First-principles data

Formula; Case; Method; Remark; Result
gaseous Sc(iPr)2; name: diisopropylscandium; ωB97M-V//ωB97X-D3(BJ); not checked against measurements; ionization energy (adiabatic, cation rearranged) 4.72 eV
gaseous MoCl4(hmds); name: (bis(trimethylsilyl)amido)tetrachloromolybdenum; ωB97M-V//ωB97X-D3(BJ); not checked against measurements; adiabatic ionization energy 8.20 eV
gaseous TiCl3(dmp); name: trichloro(3-dimethylaminopropyl)titanium; B2GP-PLYP-D3(BJ)//ωB97X-D3(BJ); "not checked against measurements; the ion is at best metastable"; adiabatic ionization energy 7.95 eV
gaseous Cr(CO)3(PMe3); name: tricarbonyl(trimethylphosphine)chromium; ωB97M-V//ωB97X-D3(BJ); "not checked against measurements; a ground state's spin is unsure"; adiabatic ionization energy 5.42 eV
gaseous NbCl4(NHMe2); name: tetrachloro(dimethylamine)niobium; ωB97M-V//ωB97X-D3(BJ); not checked against measurements; adiabatic ionization energy 7.41 eV
gaseous NbF5(PH3); name: pentafluoro(phosphine)niobium; CCSD(T)//ωB97X-D3(BJ); "not checked against measurements; DFT may falsely share the charge between the ion's pieces"; adiabatic IE to a weakly bound cationic complex of fragments 9.80 eV